Calculations on a neutral N_i center in C1 N1 Zr3 (space group R3c) (30-atom simulation cell, with respect to the elemental phases) with AM05 (remark: doubtful: it includes the strain energy of another functional's geometry) yield a formation energy of -3.61 eV.
Calculations on a neutral Al_V center (site 1 of 3) in Al2 C2 Ti1 V3 (space group P3m1) (32-atom supercell) with optB88-vdW yield a density of states within about 0.4 eV of the Fermi level of 0.503 states/eV per atom.